Simulation summary

formula; symmetry; case; theory; remark; specific surface energy [J/m^2]
K3NbO2S2; No. 42; (110) slab, 17.2 Å film; HISS; doubtful: it includes the strain energy of another functional's geometry; 0.28
L12 Pt3Sn; -; (111) slab, 9.3 Å film; HSE06; doubtful: it includes the strain energy of another functional's geometry; 1.51
Cu3Ge2Sr; No. 12; (100) slab, 7.1 Å film; HSE06; doubtful: it includes the strain energy of another functional's geometry; 1.01
Ca4FeO5; No. 87; (110) slab, 10.4 Å film; PET-OMat-S (machine-learned potential); -; 1.08
Al3CoCu2; No. 156; (11-20) slab, 8.2 Å film; EAM (force field); -; 1.41
CaP2Zn2; No. 164; (10-11) slab, 9.2 Å film; r²SCAN; -; 1.06
Ir5MgMo4; No. 123; (110) slab, 7.8 Å film; PBEsol; -; 3.22
CoNi4Pd3; No. 139; (100) slab, 9.2 Å film; EAM (force field); -; 1.70
InAl2PSb2; P3m1; (11-20) surface, 10.7 Å film; PET-MAD-S 1.6 (machine-learned potential); -; 0.47
F8Fe2Hf; No. 121; (110) slab, 3.5 Å film; PET-OMat-S (machine-learned potential); -; 0.76
CsRbBr2F2; I4mm; (100) surface, 10.4 Å film; HSEsol+SOC; doubtful: it includes the strain energy of another functional's geometry; 0.20
wurtzite aluminum arsenide; No. 186; (11-20) slab, 10.0 Å film; PET-OMAD-S (machine-learned potential); -; 0.72